First-principles data

At the BEEF-vdW on rev-vdW-DF2 geometries level, an ordered monolayer of the thiol C12H23F3S (R-SH → RS* + ½ H2, R = 12,12,12-trifluorododecyl) on clean TiN(100) surface (3.2 molecules per square nanometre, with 2 in the computational cell) (remark: this kind of calculation missed its lab check; such changes were mostly too negative) shows a work function shift relative to the uncoated surface of 2.15 eV.

According to optB88-vdW on rev-vdW-DF2 geometries, an ordered monolayer of the alcohol C12H26O (R-OH → RO* + ½ H2, R = dodecyl) on bare (111)-oriented rhodium surface (5.36 molecules per square nanometre, with 1 in the computational cell) (remark: this kind of calculation missed its lab check; such changes were mostly too negative; noisy by about 0.05 eV) has a work function shift relative to the uncoated surface of -1.62 eV.

At the rev-vdW-DF2 level, an ordered monolayer of the alcohol C12H26O (R-OH → RO* + ½ H2, R = dodecyl) on clean RuAl(110) surface (5.32 molecules per square nanometre, with 2 in the computational cell) (remark: this kind of calculation missed its lab check; r2SCAN+rVV10's magnetism here may be an artefact; such changes were mostly too negative) shows a work function shift relative to the uncoated surface of -2.18 eV.

At the optB88-vdW on rev-vdW-DF2 geometries level, an ordered monolayer of the phosphonic acid C11H26NO3P (R-PO(OH)2 → RPO3H* + H*, R = 11-aminoundecyl, H* on a surface anion) on clean rutile TiO₂ (110) surface (2.61 molecules per square nanometre, with 1 in the computational cell) (remark: this kind of calculation missed its lab check; sensitive to the slab's thickness; such changes were mostly too negative) shows a surface-dipole contribution to the work function change on coating (vacuum-level step, no band bending) of -1.31 eV.

At the BEEF-vdW on rev-vdW-DF2 geometries level, an ordered monolayer of the carboxylic acid C7H5F9O2 (R-COOH → RCOO* + H*, R = 1H,1H,2H,2H-perfluorohexyl, H* on a surface anion) on clean monoclinic HfO₂(1̄11) (3.44 molecules per square nanometre, with 3 in the computational cell) (remark: this kind of calculation missed its lab check; such changes were mostly too negative) shows a surface-dipole contribution to the work function change on coating (vacuum-level step, no band bending) of -0.64 eV.